Calculations on PtWTe4 (space group P2/m) with MS2 yield a computed electronic band gap of 0.00 eV.

Calculations on NiAgSi4 (space group P4/mmm) (-1% equibiaxial strain in (001)) with PBEsol yield a strain along the (001) plane normal of 1.435 %.

With r²SCAN, we obtain for C3Si2 (space group R3m) (ε_biax = +1.5% in the (0001) plane, all other strains zero) a computed lowest direct bandgap of 1.491 eV.

When NbO2 (P42/mnm) is measured, the formation enthalpy is -797 kJ/mol (rutile type). Calculations on rutile NbO2 with PBE yield a heat of formation of -2.51 eV per atom.

With PW91, we obtain for Cu3TeS3Cl (space group R3m) (-0.8% equibiaxial strain in (10-10)) a me* of 0.36 mₑ.

With PW91, we obtain for LiLaAg2 (space group P4/mmm) an elastic stiffness c13 of 38.24 GPa, an elastic stiffness c33 of 49.91 GPa, an elastic stiffness c44 of 25.22 GPa, a Poisson's ratio νH in the Hill approximation of 0.326, a longitudinal sound speed in the polycrystalline material of 3.289 km/s and an aggregate shear-wave velocity VS of 1.673 km/s.

With LDA, we obtain for PbLaSn2O6 (space group R32) a volume of 13.7 Å³/atom.

With HSE06, we obtain for CsCu3S2 (space group P-3m1) a computed lowest direct bandgap of 2.327 eV.

With PBEsol, we obtain for YSbTe4 (space group P-6m2) (at a pressure of 4.5 GPa) a volume of 29.2 Å³/atom.

With PBEsol, we obtain for Cr2VWMn4 (space group R-3m) (+0.75% equibiaxial strain in (0001)) an a of 4.051 Å, a cell parameter along the c axis of 19.61 Å, a mass per unit volume of 9.984 g/cm³, an average nearest-neighbour interatomic distance of 2.397 Å, a shortest V–X distance (X in the first shell) of 2.395 Å and a distance from vanadium to the furthest atom in its first coordination sphere of 2.462 Å.

With rev-vdW-DF2, we obtain for PbTiCSn (space group P3m1) (at a pressure of 8 GPa) a volumetric strain of -8.914 %.

With rev-vdW-DF2, we obtain for ordered GeS0.5Se0.5 (space group P2_1/m) ([100] axis strained by -2.4%, remaining dimensions unchanged) a me* of 0.22 mₑ.